DFT results

| formula | case | method | remark | result |
|---|---|---|---|---|
| the gas-phase protolysis Ru(C2H5)Cp(CO)2 + CH3SH → Ru(C2H5)(CH3S)(CO)2 + CpH | - | ωB97X-D3(BJ) | - | activation entropy at 298 K and 1 bar (from separated reactants, singlet path) -180.9 J/(mol K); zero-point contribution to the activation enthalpy (from separated reactants, singlet path) -7.4 kJ/mol |
| gas-phase protolysis SiH(N(CH3)2)(OH)2 + H2O → Si(N(CH3)2)(OH)3 + H2 | - | ωB97X-D3(BJ) | - | activation entropy at 298 K and 1 bar (from separated reactants, singlet path) -169.4 J/(mol K); zero-point contribution to the activation enthalpy (from separated reactants, singlet path) 1.5 kJ/mol |
| gas-phase protolytic release of MeCpH from MeCpPtMe3 by CH₃SH, leaving Pt(CH₃S)(CH₃)₃ | MeCpH: 1-methylcyclopentadiene | ωB97X-D3(BJ) | - | activation entropy at 298 K and 1 bar (from separated reactants, singlet path) -182.6 J/(mol K); zero-point contribution to the activation enthalpy (from separated reactants, singlet path) -2.2 kJ/mol |
| reaction of SiH₂I₂ with CH₃CH₂OH to form SiHI₂OCH₂CH₃ and H₂ in the gas phase | - | ωB97X-D3(BJ) | - | activation entropy at 298 K and 1 bar (from separated reactants, singlet path) -174.1 J/(mol K); zero-point contribution to the activation enthalpy (from separated reactants, singlet path) -5.3 kJ/mol |
| reaction of Pt(CH₃O)(CH₃)(CO)₂ with CH₃OH to form Pt(CH₃O)₂(CO)₂ and CH₄ in the gas phase | - | ωB97X-D3(BJ) | - | activation entropy at 298 K and 1 bar (from separated reactants, singlet path) -163.5 J/(mol K); zero-point contribution to the activation enthalpy (from separated reactants, singlet path) -11.0 kJ/mol |
| the gas-phase abstraction Al(CH3CH(CH3)O)(CH3)2 + F → Al(CH3C(CH3)O)(CH3)2 + HF | - | ωB97X-D3(BJ) | - | activation entropy at 298 K and 1 bar (from separated reactants, doublet path) -147.4 J/(mol K); zero-point contribution to the activation enthalpy (from separated reactants, doublet path) -9.3 kJ/mol |
| gas-phase abstraction reaction of H atoms with CoH(PF₃)₄ to give Co(PF₃)₄ and H₂ | - | ωB97X-D3(BJ) | - | activation entropy at 298 K and 1 bar (from separated reactants, doublet path) -66.0 J/(mol K); zero-point contribution to the activation enthalpy (from separated reactants, doublet path) 8.4 kJ/mol |
| gas-phase protolysis TaH3Cp2 + CH3SH → TaH3(CH3S)Cp + CpH | - | ωB97X-D3(BJ) | - | activation entropy at 298 K and 1 bar (from separated reactants, singlet path) -156.9 J/(mol K); zero-point contribution to the activation enthalpy (from separated reactants, singlet path) -6.7 kJ/mol |
| NbBr₅ + SiH₂Cl₂ → Nb(SiHCl₂)Br₄ + HBr (silylation, gas phase) | - | ωB97X-D3(BJ) | - | activation entropy at 298 K and 1 bar (from separated reactants, singlet path) -172.0 J/(mol K); zero-point contribution to the activation enthalpy (from separated reactants, singlet path) -5.1 kJ/mol |
| gas-phase addition MoO2Br2 + SiCl(CH3)3 → MoO(Si(CH3)3(O))Br2Cl | - | ωB97X-D3(BJ) | - | activation entropy at 298 K and 1 bar (from separated reactants, singlet path) -179.8 J/(mol K); zero-point contribution to the activation enthalpy (from separated reactants, singlet path) 2.8 kJ/mol |
| the gas-phase protolysis MnCp2 + CH3SH → Mn(CH3S)Cp + CpH | - | ωB97X-D3(BJ) | a ground state's spin is unsure | activation entropy at 298 K and 1 bar (from separated reactants, sextet path) -159.7 J/(mol K); zero-point contribution to the activation enthalpy (from separated reactants, sextet path) -4.9 kJ/mol |
| reaction of Zr(CH₃O)Cl₃ with CH₃OH to form Zr(CH₃O)₂Cl₂ and HCl in the gas phase | - | ωB97X-D3(BJ) | - | activation entropy at 298 K and 1 bar (from separated reactants, singlet path) -154.8 J/(mol K); zero-point contribution to the activation enthalpy (from separated reactants, singlet path) -8.5 kJ/mol |
| gas-phase abstraction Ir(acac)(cod) + CH3 → Ir(cyclo[CH2CH2CHCHCH2CHCHCH])(acac) + CH4 | acac: acetylacetonate, cod: 1,5-cyclooctadiene | ωB97X-D3(BJ) | - | activation entropy at 298 K and 1 bar (from separated reactants, doublet path) -130.7 J/(mol K); zero-point contribution to the activation enthalpy (from separated reactants, doublet path) -3.4 kJ/mol |